Calculated properties

| Compound | System | Theory | Remark | Result |
|---|---|---|---|---|
| hydroxyl-covered monoclinic HfO2(001) with a bridging OH density of 7.6 × 10¹⁴ cm⁻² | surface Hf atom (bonded to 6 O, and to O of the adsorbate; 1.1 Å below the adsorbate-free surface's top heavy atom) beside intact adsorbed iPrOH, adsorbed at an areal density of 0.95/nm² | r2SCAN ΔSCF on r2SCAN+rVV10 geometries | its lab check passed, but had no case like this; its calibration, in a metal, may not carry over; less sure for a transition metal in a compound | Hf 4f7/2 BE (vs. E_vac of the adsorbate-free surface, one-point calibration to experiment) 21.44 eV |
| anatase TiO2(101) fluorinated to 10.3 F per nm² | reaction Ti* + 4 F* + 2 HNMe2(g) → Ti vacancy + TiF2(NMe2)2(g) + 2 HF(g) at a top Ti atom (originally bonded to 4 O and 2 F), A = 1.16 nm² per surface cell | ωB97M-V//r2SCAN+rVV10 | r2SCAN+rVV10 missed its lab check on which materials etch | energy of the overall reaction per atom removed 5.36 eV |